First-principles data

Crystal, Space group, Method, Remark, Formation energy [eV/atom]
hexagonal GeMn3Ni3P2, P-6, r2SCAN, doubtful: it includes the strain energy of another functional's geometry, -0.52
hexagonal ordered Mo0.5W0.5Te2, P-6m2, rev-vdW-DF2, -, -0.15